DFT results

At the HSE06 hybrid DFT level, KRbSrCd2S4 in Cm, no. 8 (remark: doubtful: it includes the strain energy of another functional's geometry) shows an energy of mixing from Rb2SrCd2S4 and K2SrCd2S4 in the C2/m structure of 0.715 meV/atom.